vdW-DF2 run on HfCp(NMe2)3 adsorbed on bare RuAl(110), non-dissociative adsorption, θ = 1.00 nm⁻² (remark: the same calculation in r2SCAN+rVV10 missed its lab check; partly dissociated, with a bond stretched by over 18%; at best metastable, as a reacted form is lower in r2SCAN+rVV10) finished: E_ads (negative for stable adsorption) = -0.60 eV
r2SCAN-D4//PBE0-D3(BJ) run on the gas-phase reaction Si(CH3)3(OH) → C2H6 + Si(CH3)(OH) (remark: not checked against measurements) finished: molar reaction enthalpy at 298 K = 247.8 kJ mol⁻¹
r2SCAN run on Cl substituting for Al at the coincidence interface of RuAl(110) with Ti-terminated TiN(111), one solute atom per 1.64 nm², matched at 13:21 surface cells, rotated by 11.3°, TiN strained by 1.7% and -1.2% (remark: this method missed its lab check; an idealized interface, with no sites tried inside the TiN; a lower, rearranged form isn't counted; the conductor would break within itself first) finished: Rice-Wang change in work of separation per solute atom, solute on the TiN fracture surface (negative if embrittling) = -3.56 eV, ΔW_sep/A, solute on the TiN fracture surface = -0.35 J/m²
r2SCAN run on polar Pca2₁ phase of HfO₂ with 3.12 cat.% Ca and compensating vacancies on 1.56% of O sites, (001) film with εxx = εyy = +1% in the film plane, one quasirandom Hf₃₁CaO₆₃ supercell, monodomain, index 1 for the long axis, index 3 for the polarization direction relative to fluorite (remark: not checked against measurements) finished: elastic stiffness C44 = 88 GPa, elastic stiffness C55 = 75 GPa, elastic stiffness C66 = 113 GPa